Calculated properties

crystal & system & method & remark & core-level C 1s binding-energy shift (relative to C bonded to 2 H and 2 C in gaseous EtCOOH) [eV] & initial-state part of the C 1s shift (relative to C bonded to 2 H and 2 C in gaseous EtCOOH) [eV] & final-state (screening) part of the C 1s shift (relative to C bonded to 2 H and 2 C in gaseous EtCOOH) [eV] \\
\hline
amorphous SiO2 with 4.1 OH per nm² & C atom (in a molecule with no bond to the surface; bonded to 2 H and 2 C) of intact adsorbed EtCOOH, coverage 0.69 per nm² & r2SCAN ΔSCF on r2SCAN+rVV10 geometries & not checked against measurements; one small patch, and a learned potential made the glass; the surface is metastable, as it has a lower form & -0.86 & 0.00 & -0.86 \\